SiO2/GaN stack with interfaces on the polar GaN faces, Ga atom (bonded to 2 O at 1.83 to 2.06 Å and 2 N at 1.90 Å; 2.0 Å from the defect's centre; 0.8 Å into the GaN from the interface at the Ga face (0001) of GaN) at an N vacancy (charge +3; 1.3 Å into the GaN from the interface at the Ga face (0001) of GaN) in a stack / PBEsol ΔSCF on HSE06 geometries (remark: atoms' shifts narrowly missed their lab check; one small model of the interface; includes a wider rearrangement of the stack; atoms move off their sites; not converged with the cell's size) / ΔE_B(Ga 2p) relative to the same atom in the defect-free system: 1.95 eV / initial-state Ga 2p binding energy shift relative to the same atom in the defect-free structure: 1.94 eV
amorphous In-Ga oxide (In:Ga = 1:5), Ga atom (with a share of the trapped electrons; neighbours O at 1.89, 1.94 and 1.96 Å; nearest metal Ga at 2.55 Å; 1.41 Å from the defect) at an O vacancy (charge 0; the missing O was bonded to 3 Ga; nearest metals Ga at 1.4 Å, Ga at 1.7 Å, Ga at 2.8 Å, Ga at 3.1 Å and Ga at 3.3 Å) / LAK ΔSCF on r2SCAN geometries (remark: not checked against measurements; a learned potential made the glass; includes a lasting rearrangement of the glass) / gallium 2p core-level binding energy minus its mean value in the film without defects: -0.95 eV
amorphous oxide of In and Ga in the atomic ratio 1:2, Ga atom (neighbours O at 1.87, 1.90, 1.93, 2.01 and 2.01 Å; nearest metal Ga at 2.80 Å; 2.31 Å from the defect) at interstitial H (charge +1; as a hydroxyl; nearest metals Ga at 2.3 Å, In at 2.7 Å, Ga at 3.1 Å, In at 3.3 Å and Ga at 3.3 Å) / r2SCAN ΔSCF (remark: not checked against measurements; a learned potential made the glass; without the cell's charged background, about 0.2 eV higher per unit of positive charge) / gallium 2p core-level binding energy minus its mean value in the film without defects: 0.22 eV